| compound | symmetry | case | method | volume [Å³ per atom] |
|---|---|---|---|---|
| CaFe₂Cu₂Al₈ | I4/mmm, tetragonal | random alloy | r2SCAN | 15 |
| bismuth oxytelluride | I4/mmm, tetragonal | - | r2SCAN | 20 |